Calculated properties

crystal & space group & case & functional & remark & result \\
\hline
rhombohedral Cd$_{4}$Zn$_{3}$S$_{6}$Se & #160 & at 4 GPa & hybrid DFT (HSE06) & - & a 3.950 Å; lattice parameter c 69.02 Å; mass density 4.899 g/cc; ⟨d$_{NN}$⟩ 2.402 Å; shortest Zn–neighbor distance in the first coordination shell 2.303 Å; maximum first-shell bond length around zinc 2.413 Å \\
trigonal AlB$_{7}$P$_{8}$ & #156 & - & SCAN & - & hole effective mass (harmonic mean over directions) 0.358 m_e \\
rhombohedral Ba$_{2}$OsBiO$_{6}$ & #148 & - & WC & not the ground state & highest spin magnetic moment among all atomic sites 1.586 Bohr magnetons \\
orthorhombic Ga$_{4}$PNSb$_{2}$ & #38 & - & DFT (PBEsol) & - & ΔE$_{f}$ 0.00 eV per atom \\
monoclinic La$_{3}$AsPSe & #15 & - & HSEsol+SOC & - & calculated band gap E$_{g}$ 0.00 eV \\
trigonal HfNb$_{2}$Au$_{9}$ & #164 & - & DFT (PBEsol) & - & bulk elastic modulus 174 GPa \\
K2PtO2 & Cmc21 & - & PBE0-1/3+SOC & - & calculated band gap E$_{g}$ 5.10 eV \\
YAgTe2 & P3m1 & - & hybrid DFT (HSE06) & - & calculated band gap E$_{g}$ 1.65 eV \\
full-Heusler LiIrGa$_{2}$ & - & - & DFT (PBEsol) & - & near-Fermi-level density of states (DOS, window half-width ≈ 0.2 eV) 0.386 states/eV per atom; mean magnitude of the group velocity on the Fermi surface 8.160 10⁵ m/s; Drude ħω_p (rms average over x, y and z) 7.421 eV; ρ$_{0λ}$ averaged over transport directions 8.082 10⁻¹⁶ Ω m² \\
tetragonal Ca$_{6}$AgAuIn$_{4}$ & #139 & - & DFT (PBEsol) & - & near-Fermi-level density of states (DOS, window half-width ≈ 0.4 eV) 0.522 states/eV per atom; maximum phonon frequency at Γ (simulation cell) 196.6 1/cm; formation energy referenced to the P4/mmm phases of Ca$_{3}$AgIn$_{2}$ and Ca$_{3}$AuIn$_{2}$ 0.229 meV per atom \\
rhombohedral KZn₂BO₃Cl₂ & R32, #155 & - & PBE0 & - & calculated smallest direct gap 6.683 eV \\
orthorhombic FrNiH & #63 & - & DFT (r2SCAN) & without LO-TO splitting & highest optical phonon frequency at Γ 1494 1/cm \\